[MACE-MPA-0 (machine-learned potential)] Mg2LaSc3Zr2O2 (space group Fmmm) (remark: doubtful: the cell and its end members may not have kept one structure): mixing energy relative to MgSc2ZrO and MgLa2ZrO in the P4/mmm structure = 26.36 meV per atom